Computed values

crystal & symmetry & method & result \\
\hline
Cs$_2$SiO$_2$(OH)$_2$ & P$\bar{1}$ & DFT-r2SCAN & mean Bader charge (Cs) 0.88 e; mean Bader charge (H) 0.61 e; mean Bader charge (Si) 3.28 e; mean Bader charge (O) -1.56 e \\
VGa$_2$Al & I$\bar{4}$m2 & DFT-r2SCAN & mean Bader charge (V) 0.59 e; mean Bader charge (Ga) -0.79 e; mean Bader charge (Al) 1.00 e \\
Ta$_6$CrGa$_2$ & P$\bar{6}$2m & DFT-r2SCAN & mean Bader charge (Ta) 0.51 e; mean Bader charge (Cr) -0.86 e; mean Bader charge (Ga) -1.10 e \\
Ni$_2$PdAl$_3$ & P4/mmm & DFT-r2SCAN & mean Bader charge (Ni) -1.88 e; mean Bader charge (Pd) -1.72 e; mean Bader charge (Al) 1.83 e \\
MgGa$_2$Al$_2$ & I4/mmm & DFT-r2SCAN & mean Bader charge (Mg) 1.50 e; mean Bader charge (Ga) -2.04 e; mean Bader charge (Al) 1.28 e \\
CaZnH4 & Cmcm & DFT-r2SCAN & mean Bader charge (Ca) 1.54 e; mean Bader charge (Zn) 0.68 e; mean Bader charge (H) -0.55 e \\
moganite-type AlPO$_4$ & P2/c & DFT-r2SCAN & mean Bader charge (Al) 2.60 e; mean Bader charge (P) 3.94 e; mean Bader charge (O) -1.64 e \\
La$_3$CBi & Pnma & r²SCAN+rVV10 & mean Bader charge (La) 1.24 e; mean Bader charge (C) -2.02 e; mean Bader charge (Bi) -1.69 e \\